gaseous HfI3, name: hafnium triiodide
functional: binary-encounter-Bethe (BEB) theory on G0W0 levels//ωB97X-D3(BJ)
remark: not checked against measurements
total electron ionization (EI) cross-section maximum: 21.3 Å²
electron energy at the ionization cross section maximum: 54 eV

gaseous InMe(NEtMe), name: (ethylmethylamido)(methyl)indium
functional: binary-encounter-Bethe (BEB) theory on G0W0 levels//ωB97X-D3(BJ)
remark: this method missed its lab check
total electron ionization (EI) cross-section maximum: 20.1 Å²

gaseous Pd(NH2)(hfac), name: amido(hexafluoroacetylacetonato)palladium
functional: binary-encounter-Bethe (BEB) theory on G0W0 levels//ωB97X-D3(BJ)
remark: not checked against measurements
total electron ionization (EI) cross-section maximum: 26.8 Å²
electron energy at the ionization cross section maximum: 100 eV